Calculated properties

According to r2SCAN meta-GGA, anti-CdI2-type Ti₂O has an unscreened free-carrier plasma energy ħω_p of 3.80 eV, a minimum Drude plasma frequency over polarization directions of 3.19 eV, an energy of the lowest-lying plasmon of 6.72 eV, a solar absorptivity of the opaque material of 47 %, a luminous transmittance T_lum for a 10 nm thin film of 27 % and a spectral width of the hyperbolic regime of 0.00 eV. According to r2SCAN+rVV10, rhombohedral Y₈SnAs₃Te₄ (R-3m, no. 166) has an unscreened free-carrier plasma energy ħω_p of 3.71 eV, a minimum Drude plasma frequency over polarization directions of 3.18 eV, an energy of the lowest-lying plasmon of 1.17 eV, a transparency bandwidth above the plasmon resonance of 0.00 eV, a solar absorptivity of the opaque material of 63 % and a luminous transmittance T_lum for a 10 nm thin film of 53 %. According to r2SCAN meta-GGA, orthorhombic Zr₂CuB₂ (Cmmm, no. 65) has an unscreened free-carrier plasma energy ħω_p of 4.31 eV, a minimum Drude plasma frequency over polarization directions of 4.03 eV, an energy of the lowest-lying plasmon of 18.53 eV, a solar absorptivity of the opaque material of 50 %, a luminous transmittance T_lum for a 10 nm thin film of 36 % and a spectral width of the hyperbolic regime of 0.00 eV. According to r2SCAN+rVV10, orthorhombic YGeBi (Cmcm, no. 63) has an unscreened free-carrier plasma energy ħω_p of 5.46 eV, a minimum Drude plasma frequency over polarization directions of 2.35 eV, an energy of the lowest-lying plasmon of 14.89 eV, a plasmonic FOM (−Re ε/Im ε) at 633 nm of 0.09, a solar absorptivity of the opaque material of 38 % and a luminous transmittance T_lum for a 10 nm thin film of 27 %. According to r2SCAN meta-GGA, rhombohedral SrRhCu₂ (R-3m, no. 166) has an unscreened free-carrier plasma energy ħω_p of 4.37 eV, a minimum Drude plasma frequency over polarization directions of 2.88 eV, an energy of the lowest-lying plasmon of 6.76 eV, a plasmonic FOM (−Re ε/Im ε) at 633 nm of 0.00, a solar absorptivity of the opaque material of 47 % and a luminous transmittance T_lum for a 10 nm thin film of 29 %. At the r2SCAN meta-GGA level, monoclinic CaY₂Ni₄In₂ (C2/m, no. 12) shows an unscreened free-carrier plasma energy ħω_p of 3.45 eV, a minimum Drude plasma frequency over polarization directions of 2.67 eV, an energy of the lowest-lying plasmon of 12.51 eV, a plasmonic FOM (−Re ε/Im ε) at 633 nm of 0.22, a solar absorptivity of the opaque material of 40 % and a luminous transmittance T_lum for a 10 nm thin film of 30 %. According to r2SCAN meta-GGA, Mg14AlSb (Amm2) has an unscreened free-carrier plasma energy ħω_p of 4.93 eV, a minimum Drude plasma frequency over polarization directions of 4.68 eV, an energy of the lowest-lying plasmon of 11.73 eV, a plasmonic FOM (−Re ε/Im ε) at 633 nm of 2.0, a solar absorptivity of the opaque material of 13 % and a luminous transmittance T_lum for a 10 nm thin film of 19 %. According to r2SCAN meta-GGA, tetragonal Y₅Pd₄In (P4/mmm, no. 123) has an unscreened free-carrier plasma energy ħω_p of 4.91 eV, a minimum Drude plasma frequency over polarization directions of 4.08 eV, an energy of the lowest-lying plasmon of 11.24 eV, a plasmonic FOM (−Re ε/Im ε) at 633 nm of 0.22, a solar absorptivity of the opaque material of 42 % and a luminous transmittance T_lum for a 10 nm thin film of 40 %. At the r2SCAN meta-GGA level, tetragonal Mg₆PdSn (P4/mmm, no. 123) shows an unscreened free-carrier plasma energy ħω_p of 6.04 eV, a minimum Drude plasma frequency over polarization directions of 5.81 eV, an energy of the lowest-lying plasmon of 12.83 eV, a plasmonic FOM (−Re ε/Im ε) at 633 nm of 0.91, a solar absorptivity of the opaque material of 25 % and a luminous transmittance T_lum for a 10 nm thin film of 20 %. At the r2SCAN meta-GGA level, orthorhombic Y₂MgIn₃ (Fmmm, no. 69) shows an unscreened free-carrier plasma energy ħω_p of 3.34 eV, a minimum Drude plasma frequency over polarization directions of 3.03 eV, an energy of the lowest-lying plasmon of 12.17 eV, a solar absorptivity of the opaque material of 44 %, a luminous transmittance T_lum for a 10 nm thin film of 20 % and a spectral width of the hyperbolic regime of 0.00 eV. At the r2SCAN meta-GGA level, orthorhombic Ag₂AuZn₄ (Cmmm, no. 65) shows an unscreened free-carrier plasma energy ħω_p of 6.97 eV, a minimum Drude plasma frequency over polarization directions of 6.49 eV, a plasmonic FOM (−Re ε/Im ε) at 633 nm of 1.5, a solar absorptivity of the opaque material of 23 %, a luminous transmittance T_lum for a 10 nm thin film of 32 % and a spectral width of the hyperbolic regime of 0.00 eV. According to r2SCAN+rVV10, tetragonal CaScBi (I4/mmm, no. 139) has an unscreened free-carrier plasma energy ħω_p of 2.27 eV, a minimum Drude plasma frequency over polarization directions of 1.06 eV, an energy of the lowest-lying plasmon of 12.71 eV, a solar absorptivity of the opaque material of 64 %, a luminous transmittance T_lum for a 10 nm thin film of 43 % and a spectral width of the hyperbolic regime of 0.08 eV. According to r2SCAN meta-GGA, tetragonal VMoRu₂ (P4/mmm, no. 123) has an unscreened free-carrier plasma energy ħω_p of 5.18 eV, a minimum Drude plasma frequency over polarization directions of 3.68 eV, an energy of the lowest-lying plasmon of 10.62 eV, a plasmonic FOM (−Re ε/Im ε) at 633 nm of 0.03, a solar absorptivity of the opaque material of 33 % and a luminous transmittance T_lum for a 10 nm thin film of 10 %. At the r2SCAN meta-GGA level, HfRhGa4 (Cmcm) shows an unscreened free-carrier plasma energy ħω_p of 4.07 eV, a minimum Drude plasma frequency over polarization directions of 3.10 eV, an energy of the lowest-lying plasmon of 15.07 eV, a solar absorptivity of the opaque material of 40 %, a luminous transmittance T_lum for a 10 nm thin film of 16 % and a spectral width of the hyperbolic regime of 0.00 eV. At the r2SCAN meta-GGA level, orthorhombic SrCu₆Sn₆ (Immm, no. 71) shows an unscreened free-carrier plasma energy ħω_p of 4.87 eV, a minimum Drude plasma frequency over polarization directions of 4.11 eV, an energy of the lowest-lying plasmon of 13.63 eV, a plasmonic FOM (−Re ε/Im ε) at 633 nm of 0.48, a solar absorptivity of the opaque material of 28 % and a luminous transmittance T_lum for a 10 nm thin film of 16 %. According to r2SCAN meta-GGA, La4RhIrAu2 (P2/m) has an unscreened free-carrier plasma energy ħω_p of 3.45 eV, a minimum Drude plasma frequency over polarization directions of 3.24 eV, an energy of the lowest-lying plasmon of 11.09 eV, a plasmonic FOM (−Re ε/Im ε) at 633 nm of 0.41, a solar absorptivity of the opaque material of 44 % and a luminous transmittance T_lum for a 10 nm thin film of 33 %.